Computed values

compound & symmetry & method & computed conduction band minimum relative to the small hole polaron level, with any spin-orbit correction to E$_{g}$ [eV] \\
\hline
Mg$_{2}$Ga$_{3}$S$_{6}$ & P1 & derived from HSE06, and from the study of self-trapping (r2SCAN, with the carrier's self-interaction removed), with any spin-orbit correction & 1.56 \\
NaAgAl$_{2}$O$_{4}$ & Pc & derived from HSE06, and from the study of self-trapping (r2SCAN+rVV10, with the carrier's self-interaction removed), with any spin-orbit correction & 1.55 \\
Na$_{8}$Li$_{2}$H(CH$_{3}$)(CN$_{2}$)$_{4}$ & P-1 & derived from HSE06, and from the study of self-trapping (r2SCAN+rVV10, with the carrier's self-interaction removed), with any spin-orbit correction & 1.55 \\
Li$_{29}$MgZnO(CN$_{2}$)$_{15}$(NH$_{2}$) & P1 & derived from HSE06, and from the study of self-trapping (r2SCAN+rVV10, with the carrier's self-interaction removed), with any spin-orbit correction & 3.35 \\
gallium dichloride & Pnna & derived from HSE06, and from the study of self-trapping (r2SCAN+rVV10, with the carrier's self-interaction removed), with any spin-orbit correction & 1.90 \\
Rb$_{8}$Zn$_{8}$Mo$_{12}$O$_{47}$(O$_{2}$) & P1 & derived from HSE06, and from the study of self-trapping (r2SCAN, with the carrier's self-interaction removed), with any spin-orbit correction & 2.09 \\
Y$_{2}$NF$_{3}$ & I-42d & derived from HSE06, and from the study of self-trapping (r2SCAN+rVV10, with the carrier's self-interaction removed), with any spin-orbit correction & 2.98 \\
Cu4Mo5O17 & P-1 & derived from HSE06, and from the study of self-trapping (r2SCAN, with the carrier's self-interaction removed), with any spin-orbit correction & 1.79 \\
Rb$_{6}$SbTe$_{5}$O$_{11}$F$_{7}$ & P-1 & derived from HSE06, and from the study of self-trapping (r2SCAN+rVV10, with the carrier's self-interaction removed), with any spin-orbit correction & 1.54 \\
CsKIn2F6 & Pmn21 & derived from HSE06, and from the study of self-trapping (r2SCAN+rVV10, with the carrier's self-interaction removed), with any spin-orbit correction & 1.10 \\
Cs2LiAlTe2Br2 & P2/c & derived from HSE06, and from the study of self-trapping (r2SCAN+rVV10, with the carrier's self-interaction removed), with any spin-orbit correction & 2.14 \\
Na2CeO3 & C2/c & derived from HSE06, and from the study of self-trapping (r2SCAN, with the carrier's self-interaction removed), with any spin-orbit correction & 2.91 \\